{"compound": "F on O's site in amorphous In-Ga-Zn oxide (In:Ga:Zn = 1:1:4)", "system": "at an O site originally bonded to Zn at 1.97 Å, Zn at 1.97 Å, In at 2.08 Å, In at 2.48 Å", "method": "r2SCAN", "remark": "a learned potential made the glass; not checked against measurements; one site in one model; in a larger cell the conduction band may take its electrons", "(+/−) defect level below the bottom of the conduction band [eV]": -1.14}
{"compound": "O vacancy in amorphous Ga–Zn–O with a cation ratio Ga:Zn of 5:1", "system": "number of atoms: 174, sample index: 1", "method": "r2SCAN", "remark": "a learned potential made the glass; not checked against measurements; the RPA puts such levels lower in energy; corrected for the glass's own relaxation", "(+2/0) charge transition level below the conduction band minimum, between the most stable site of each charge state [eV]": 0.00}
{"compound": "O-site N in amorphous In-Zn mixed oxide ([In]:[Zn] = 1:5)", "system": "at an O site with original Zn–O bond lengths of 1.93, 1.99, 2.04 and 2.07 Å", "method": "r2SCAN", "remark": "a learned potential made the glass; not checked against measurements, and a related check on crystals missed; the RPA puts such levels lower in energy; one site in one model; in a larger cell the conduction band may take its electrons", "(+/−) defect level below the bottom of the conduction band [eV]": 0.14}
{"compound": "substitutional H on an O site in amorphous indium gallium oxide (In/Ga = 2/1)", "system": "mean across sites", "method": "HISS", "remark": "a learned potential made the glass; not checked against measurements; leaves out sites that trap nothing, so probably too deep for the whole film; some of its traps are shallow in r2SCAN, and may ionise in a larger cell", "(+/−) defect level below the bottom of the conduction band [eV]": -0.74, "(+1/-1) charge transition level below the conduction band minimum, after any downhill hop in each charge state [eV]": -0.80}